| Formula | Symmetry | Theory | Calculated VBM–CBM gap [eV] |
|---|---|---|---|
| TiMoGe₂Si₂ | C2 | r2SCAN+rVV10+SOC | 0.00 |